Crystal	Theory	Remark	BDE(0 K) [eV]
the gas-phase dissociation BH(NEt2) → B(NEt2) + H	CCSD(T)//ωB97X-D3(BJ)	not checked against measurements	2.90